Calculated properties

Crystal & Space group & Method & Directionally averaged hole effective mass (harmonic mean) [m₀] \\
\hline
Ga$_2$CS & P3m1, no. 156 & PBE & 0.320 \\